Simulation summary

Crystal; Case; Method; Remark; Energy of segregation from the 5th atomic layer into an adatom's place (negative when favoured) [eV]
clean AlN(0001)-(2×2) surface with Al adatoms; neutral Sc atom on Al's site, slab model with a 1.00 nm² lateral cell; ωB97M-V//r2SCAN+rVV10; "r2SCAN+rVV10 missed its lab check; includes a rearrangement of the surface"; 0.41